## reaction Ru(cymene)(chd)* → Ru(cymene)* + chd* on Ru(0001) precovered with 3.8 NH per nm², 1.59 nm² cell, chd: 1,3-cyclohexadiene, cymene: p-cymene
rev-vdW-DF2 results
remark: this method missed its lab check on clean surfaces' barriers; the path may rise further; only an estimate, as no saddle converged
barrier height from the adsorbed reactant to the transition state: 1.23 eV

## Mg/Ti co-substituted AlN in the layered hexagonal phase, kept flat, with cation-site fractions of 8.33% and 8.33%, respectively, ε_xx = ε_yy = -2% referred to the wurtzite phase's (0001) plane, one SQS realization, Al₄₀Mg₄Ti₄N₄₈
DFT-PBEsol results
remark: not checked against measurements
a-axis length: 3.093 Å
unit-cell parameter c: 4.506 Å